Simulation summary

Calculations on Al on amorphous ZrO2 with r2SCAN (remark: a learned potential made the glass) yield a work function Φ of the detached electrode of 4.168 eV and an unrelaxed work of separation of 1.999 J/m2. With r2SCAN, we obtain for a film of largely disordered VZr on amorphous HfO2, with 7 interfacial O atoms per nm² (remark: a learned potential made the glass) a work function Φ of the detached electrode of 3.773 eV. Calculations on a film of crystalline MoW on amorphous HfO2, with 7 interfacial O atoms per nm² with r2SCAN (remark: a learned potential made the glass) yield a work function Φ of the detached electrode of 5.627 eV and an unrelaxed work of separation of 3.027 J/m2. With r2SCAN, we obtain for a film of crystalline HfWN2 on amorphous HfSiO4 (remark: a learned potential made the glass) a work function Φ of the detached electrode of 4.576 eV and an unrelaxed work of separation of 0.780 J/m2. Calculations on a film of crystalline V3Pt on amorphous ZrO2, with 7 interfacial O atoms per nm² with r2SCAN (remark: a learned potential made the glass) yield a work function Φ of the detached electrode of 5.307 eV and an unrelaxed work of separation of 2.900 J/m2. Calculations on a film of crystalline Sc on amorphous ZrO2 with r2SCAN (remark: a learned potential made the glass) yield a work function Φ of the detached electrode of 3.393 eV and an unrelaxed work of separation of 5.750 J/m2. With r2SCAN, we obtain for crystalline TaTc on amorphous Al2O3 (remark: a learned potential made the glass) a work function Φ of the detached electrode of 4.549 eV and an unrelaxed work of separation of 3.171 J/m2. With r2SCAN, we obtain for a film of crystalline AlMo on amorphous HfO2, with 4.5 interfacial O atoms per nm² (remark: a learned potential made the glass) a work function Φ of the detached electrode of 4.676 eV and an unrelaxed work of separation of 2.929 J/m2.